First-principles data

According to optB88-vdW//rev-vdW-DF2, the reaction Ir(C2H4)2(acac)* → Ir(C2H4)2* + acac* on Ir(211) precovered with 6.6 CH3 per nm² (1.82 nm² cell, acac: acetylacetonate) (remark: the same calculation in rev-vdW-DF2 missed its lab check on clean surfaces' barriers; the barrier may be far too high, as the path may not begin at the reactant's lowest pose; DFT didn't follow the whole path) has a transition-state energy relative to the adsorbed reactant of 1.02 eV.

According to rev-vdW-DF2, the reaction RuCl2(CO)3* → RuCl2(CO)2* + CO* on Ru(0001) precovered with 7.9 NH per nm² (1.02 nm² cell) (remark: this method missed its lab check on clean surfaces' barriers; the layer rearranges into a higher form than its reference, and a lower one may exist; the barrier may be too high, as the path starts above the reactants' lowest state) has a transition-state energy relative to the adsorbed reactant of 0.39 eV.

According to rev-vdW-DF2, the fragmentation of surface-bound Rh(CH2CHCH2)(CO)2 into surface-bound Rh(CH2CHCH2)(CO) and CO on the (211) face of rhodium initially covered by 7.5 CO/nm² (slab cell with a surface area of 1.07 nm²) (remark: this method missed its lab check on clean surfaces' barriers; the layer rearranges into a higher form than its reference, and a lower one may exist) has a transition-state energy relative to the adsorbed reactant of 0.50 eV.

According to RPBE//rev-vdW-DF2, H abstraction from adsorbed Mo((CH3)3CN)2(N(CH3)2)2, giving Mo((CH3)3CN)2(CH3NCH2)(N(CH3)2)* and H*, on Mo(321) at a CH3 precoverage of 5.4 nm⁻² (slab cell with a surface area of 1.67 nm²) (remark: the layer rearranges into a higher form than its reference, and a lower one may exist; an adsorbed state may be short-lived; the barrier may be far too high, as the path may not begin at the reactant's lowest pose; the search may have missed a lower arrangement of the layer; the reactant is unbound in this method, so this means little) has a transition-state energy relative to the adsorbed reactant of 1.67 eV.